tetragonal Ca4LaAg5 (P4/mmm, #123)
functional: r2SCAN
volume-normalized absorption cross section of a small nanosphere in water (400–700 nm): 42 μm²/μm³
volume-normalized absorption cross section of a small nanosphere in water (700–1350 nm): 6.9 μm²/μm³

rhombohedral Nb6Al7 (R-3m, #166)
functional: r2SCAN
volume-normalized absorption cross section of a small nanosphere in water (400–700 nm): 13 μm²/μm³
volume-normalized absorption cross section of a small nanosphere in water (700–1350 nm): 4.3 μm²/μm³

monoclinic Y6C2O2N (C2/m, #12)
functional: r2SCAN
volume-normalized absorption cross section of a small nanosphere in water (400–700 nm): 17 μm²/μm³
volume-normalized absorption cross section of a small nanosphere in water (700–1350 nm): 12 μm²/μm³

tetragonal Au6ZnGe (I4/mmm, #139)
functional: r2SCAN
volume-normalized absorption cross section of a small nanosphere in water (400–700 nm): 17 μm²/μm³
volume-normalized absorption cross section of a small nanosphere in water (700–1350 nm): 2.7 μm²/μm³

hexagonal GdNi5 (P6/mmm, #191)
functional: r2SCAN
volume-normalized absorption cross section of a small nanosphere in water (400–700 nm): 16 μm²/μm³
volume-normalized absorption cross section of a small nanosphere in water (700–1350 nm): 4.3 μm²/μm³

Sr2Pd2Sb3 (Cmcm)
functional: r²SCAN+rVV10
volume-normalized absorption cross section of a small nanosphere in water (400–700 nm): 19 μm²/μm³
volume-normalized absorption cross section of a small nanosphere in water (700–1350 nm): 8.1 μm²/μm³

orthorhombic AgAu3Zn8 (Fmmm, #69)
functional: r2SCAN
volume-normalized absorption cross section of a small nanosphere in water (400–700 nm): 18 μm²/μm³
volume-normalized absorption cross section of a small nanosphere in water (700–1350 nm): 2.2 μm²/μm³

tetragonal Sc4Pd15Sn (P4/mmm, #123)
functional: r2SCAN
volume-normalized absorption cross section of a small nanosphere in water (400–700 nm): 10 μm²/μm³
volume-normalized absorption cross section of a small nanosphere in water (700–1350 nm): 4.9 μm²/μm³

cubic Pd2RhSb (F-43m, #216)
functional: r2SCAN
volume-normalized absorption cross section of a small nanosphere in water (400–700 nm): 23 μm²/μm³
volume-normalized absorption cross section of a small nanosphere in water (700–1350 nm): 5.7 μm²/μm³